Simulation summary

* C₅H₅CoN₅O₃ (space group #2): r2SCAN+rVV10 shifted to the HSE06 gap refractive index at 589 nm at 31° to the c axis 1.62, index of refraction at 589 nm along a principal axis tilted 34° from a 2.06, refractive index at 589 nm for light polarized at 47° to b 2.29
* Zr₆NbIn₅ (space group #65): DFT-r2SCAN lightness (L*) 78, a* value -2, colour coordinate b* 2, C* 3